Computed values

| crystal | system | theory | remark | initial-state O 1s binding-energy shift (relative to its element's mean in the defect-free film) [eV] | initial-state O 1s binding-energy shift (relative to the same atom without the defect) [eV] |
|---|---|---|---|---|---|
| low-density amorphous InGaZnO4 (5.24 g/cm³) | O atom (bonded to 2 In and 2 Zn; 3.64 Å from the defect) at interstitial H (charge -1; as a hydroxyl; nearest metals Ga at 2.6 Å, In at 2.7 Å, In at 2.7 Å, In at 2.9 Å and Zn at 3.0 Å) | r²SCAN | not checked against measurements; a learned potential made the glass; metals trap two of the electrons, and in HSE06 such forms are almost never as stable as charge +1; includes a lasting rearrangement of the glass; without the cell's charged background, about 0.2 eV higher per unit of positive charge; with the core hole its sign may differ | -0.28 | -0.13 |
| a-InGaZnO (In:Ga:Zn = 5:1:6) | O atom (bonded to 1 Ga and 3 Zn; 3.85 Å from the defect) at an O vacancy (charge 0; the missing O was bonded to 1 In, 1 Ga and 2 Zn; nearest metals Ga at 1.7 Å, In at 1.8 Å, Zn at 1.9 Å, Zn at 2.8 Å and Zn at 2.9 Å) | r²SCAN | not checked against measurements; a learned potential made the glass; with the core hole its sign may differ | 0.28 | 0.00 |
| a-InGaZnO (In:Ga:Zn = 3:1:1) | O atom (bonded to 1 In and 3 Zn; 2.96 Å from the defect) at an O vacancy holding one H (charge -1; as H on metal; the missing O was bonded to 2 In and 2 Zn; nearest metals Zn at 2.0 Å, In at 2.3 Å, In at 2.4 Å, Ga at 2.5 Å and Zn at 2.6 Å) | r²SCAN | not checked against measurements; a learned potential made the glass; it may ionize in a larger cell; metals trap two of the electrons, and in HSE06 such forms are almost never as stable as charge +1; without the cell's charged background, about 0.2 eV higher per unit of positive charge; with the core hole its sign may differ | 0.13 | 0.25 |
| gallium zinc oxide (amorphous, 5 Ga per 1 Zn) | O atom (bonded to 3 Ga; 3.75 Å from the defect) at interstitial H (charge +1; as a hydroxyl; nearest metals Ga at 2.3 Å, Ga at 2.4 Å, Zn at 2.4 Å, Ga at 2.7 Å and Ga at 2.8 Å) | r²SCAN | not checked against measurements; a learned potential made the glass; without the cell's charged background, about 0.2 eV higher per unit of positive charge; with the core hole its sign may differ | 0.04 | 0.07 |
| amorphous Ga-Zn oxide (Ga:Zn = 1:5) | O atom (bonded to 4 Zn; 2.77 Å from the defect) at an O vacancy holding one H (charge +1; as H on metal; the missing O was bonded to 1 Ga and 2 Zn; nearest metals Ga at 1.9 Å, Zn at 2.0 Å, Zn at 2.6 Å, Zn at 2.8 Å and Zn at 2.9 Å) | r²SCAN | not checked against measurements; a learned potential made the glass; includes a lasting rearrangement of the glass; without the cell's charged background, about 0.2 eV higher per unit of positive charge; with the core hole its sign may differ | -0.17 | 0.08 |
| a-InGaZnO (In:Ga:Zn = 2:1:2) | O atom (bonded to 2 In and 2 Zn; 2.86 Å from the defect) at interstitial H (charge +1; as a hydroxyl; nearest metals In at 2.5 Å, Ga at 2.7 Å, In at 2.7 Å, In at 2.9 Å and Ga at 2.9 Å) | r²SCAN | not checked against measurements; a learned potential made the glass; without the cell's charged background, about 0.2 eV higher per unit of positive charge; with the core hole its sign may differ | 0.38 | 0.34 |
| indium zinc oxide (amorphous, 2 In per 1 Zn) | O atom (bonded to 4 In; 2.82 Å from the defect) at interstitial H (charge +1; as a hydroxyl; nearest metals Zn at 2.4 Å, In at 2.7 Å, In at 2.7 Å, Zn at 2.8 Å and In at 2.9 Å) | r²SCAN | not checked against measurements; a learned potential made the glass; includes a lasting rearrangement of the glass; without the cell's charged background, about 0.2 eV higher per unit of positive charge; with the core hole its sign may differ | 0.14 | -0.01 |
| a-InGaZnO (In:Ga:Zn = 1:1:4) | O atom (bonded to 2 In and 2 Zn; 3.09 Å from the defect) at an O vacancy (charge +2; the missing O was bonded to 1 In and 3 Zn; nearest metals In at 2.0 Å, Zn at 2.4 Å, Zn at 2.4 Å, Zn at 2.5 Å and Zn at 3.1 Å) | r²SCAN | not checked against measurements; a learned potential made the glass; without the cell's charged background, about 0.2 eV higher per unit of positive charge; with the core hole its sign may differ | 0.44 | 0.33 |
| a-InGaZnO (In:Ga:Zn = 1:2:1) | O atom (bonded to 2 In and 1 Ga; 3.71 Å from the defect) at an O vacancy (charge +2; the missing O was bonded to 1 In and 2 Ga; nearest metals In at 1.8 Å, Ga at 1.9 Å, Ga at 2.2 Å, Ga at 3.5 Å and Zn at 3.7 Å) | r²SCAN | not checked against measurements; a learned potential made the glass; includes a lasting rearrangement of the glass; without the cell's charged background, about 0.2 eV higher per unit of positive charge; with the core hole its sign may differ | -0.46 | -0.18 |
| a-InGaZnO (In:Ga:Zn = 3:2:1) | O atom (bonded to 2 In, 1 Ga and 1 Zn; 3.85 Å from the defect) at interstitial H (charge -1; as a hydroxyl; nearest metals Zn at 2.6 Å, Ga at 2.6 Å, In at 2.8 Å, Ga at 2.9 Å and Zn at 3.3 Å) | r²SCAN | not checked against measurements; a learned potential made the glass; metals trap two of the electrons, and in HSE06 such forms are almost never as stable as charge +1; includes a lasting rearrangement of the glass; without the cell's charged background, about 0.2 eV higher per unit of positive charge; with the core hole its sign may differ | -0.13 | 0.15 |
| indium gallium oxide (amorphous, 1 In per 1 Ga) | O atom (bonded to 2 In and 1 Ga; to 3 In and 1 Ga without the defect; 3.76 Å from the defect) at interstitial H (charge +1; as a hydroxyl; nearest metals Ga at 2.4 Å, In at 2.7 Å, Ga at 2.8 Å, In at 2.9 Å and In at 3.1 Å) | r²SCAN | not checked against measurements; a learned potential made the glass; includes a lasting rearrangement of the glass; without the cell's charged background, about 0.2 eV higher per unit of positive charge; with the core hole its sign may differ | 0.31 | -0.14 |
| amorphous In-Ga oxide (In:Ga = 2:1) | O atom (bonded to 3 In; 2.67 Å from the defect) at an O vacancy holding two H (charge +2; as one H on metal and a hydroxyl; the missing O was bonded to 3 In and 1 Ga; nearest metals In at 2.1 Å, Ga at 2.1 Å, In at 2.4 Å, In at 2.6 Å and In at 3.3 Å) | r²SCAN | not checked against measurements; a learned potential made the glass; without the cell's charged background, about 0.2 eV higher per unit of positive charge; with the core hole its sign may differ | 0.32 | 0.21 |
| amorphous In-Ga-Zn oxide (In:Ga:Zn = 4:1:1) | O atom (bonded to 2 In and 2 Zn; 3.26 Å from the defect) at an O vacancy (charge +2; the missing O was bonded to 3 In and 1 Ga; nearest metals Ga at 1.6 Å, In at 2.1 Å, In at 2.5 Å, In at 2.8 Å and In at 3.3 Å) | r²SCAN | not checked against measurements; a learned potential made the glass; without the cell's charged background, about 0.2 eV higher per unit of positive charge; with the core hole its sign may differ | -0.25 | -0.14 |
| amorphous In-Ga-Zn oxide (In:Ga:Zn = 1:3:6) | O atom (bonded to 1 In and 2 Zn; 2.99 Å from the defect) at an O vacancy holding two H (charge 0; as two H on metals; the missing O was bonded to 1 Ga and 3 Zn; nearest metals Zn at 2.0 Å, Zn at 2.1 Å, Ga at 2.6 Å, Zn at 2.8 Å and Zn at 3.3 Å) | r²SCAN | not checked against measurements; a learned potential made the glass; with the core hole its sign may differ | -0.70 | -0.26 |
| a-InGaZnO (In:Ga:Zn = 2:1:3) | O atom (bonded to 3 In; to 4 In without the defect; 3.48 Å from the defect) at interstitial H (charge +1; as a hydroxyl; nearest metals Zn at 2.4 Å, Zn at 2.4 Å, In at 2.7 Å, In at 2.8 Å and In at 2.8 Å) | r²SCAN | not checked against measurements; a learned potential made the glass; without the cell's charged background, about 0.2 eV higher per unit of positive charge; with the core hole its sign may differ | -0.32 | -0.38 |
| a-InGaZnO (In:Ga:Zn = 3:1:2) | O atom (bonded to 2 In, 1 Ga and 1 Zn; 3.09 Å from the defect) at interstitial H (charge -1; as H on metal; nearest metals In at 1.7 Å, Zn at 2.4 Å, Zn at 2.4 Å, Zn at 2.5 Å and In at 2.8 Å) | r²SCAN | not checked against measurements; a learned potential made the glass; usually not the lowest form at this charge; without the cell's charged background, about 0.2 eV higher per unit of positive charge; with the core hole its sign may differ | 0.91 | -0.09 |